Calculations on VPd2Au (P4/mmm) (on the lattice of VPd2Cu) with MS1 yield a DOS near E_F (about ±0.2 eV) of 0.768 states/eV per atom and a ⟨v_F⟩ of 4.091 10⁵ m/s.

Calculations on NbZrCN (#25) with DFT-PBEsol yield a DOS near E_F (about ±0.2 eV) of 0.242 states/eV per atom, a Hill-averaged shear modulus G_H of 157.8 GPa, an E_Hill of 399.8 GPa, a Poisson's ratio from the Hill-averaged bulk and shear moduli of 0.267, a polycrystalline longitudinal sound velocity of 8.052 km/s and a shear sound speed (polycrystalline) of 4.539 km/s.

With HISS, we obtain for LaCaAuAg (#216) a DOS near E_F (about ±0.2 eV) of 0.694 states/eV per atom, a ⟨v_F⟩ of 5.416 10⁵ m/s, a Hill-averaged shear modulus G_H of 21.77 GPa, an E_Hill of 57.42 GPa, a single-crystal elastic constant C11 of 80.04 GPa and a single-crystal elastic constant C12 of 39.25 GPa.

With DFT-r2SCAN, we obtain for NiSn (P63/mmc) (+1.5% uniaxial strain along [0001], other dimensions held) a DOS near E_F (about ±0.2 eV) of 0.512 states/eV per atom, a ⟨v_F⟩ of 7.157 10⁵ m/s, a strain-induced change in total energy of 2.285 meV/atom and a uniaxial stress (+ tensile, − compressive) of 2.832 GPa.

With WC, we obtain for RuPtAl2 (P4/mmm) a DOS near E_F (about ±0.2 eV) of 0.164 states/eV per atom and a ⟨v_F⟩ of 7.930 10⁵ m/s.

Calculations on PtPd5As (#123) with DFT (LDA) yield a DOS near E_F (about ±0.2 eV) of 0.726 states/eV per atom.

Calculations on MoIrZn (#99) with HISS+SOC yield a DOS near E_F (about ±0.2 eV) of 0.288 states/eV per atom.

With DFT-r2SCAN, we obtain for Sc4CO (#10) (remark: doubtful: the cells may differ in a second way, such as a distortion that only some of them made, so their differences needn't come from the stated change) a DOS near E_F (about ±0.2 eV) of 0.888 states/eV per atom, a Drude ħω_p (rms average over x, y and z) of 2.838 eV and an orientationally averaged ρλ figure of merit of 15.91 10⁻¹⁶ Ω m².